Simulation summary

PaRu2Au in P4/mmm; r2SCAN; Pa 6d partial density of states at the Fermi level per eV per Pa atom 0.23; Pa 5f partial density of states at the Fermi level per eV per Pa atom 0.30; Ru 4d partial density of states at the Fermi level per eV per Ru atom 0.95; Au 5d partial density of states at the Fermi level per eV per Au atom 0.25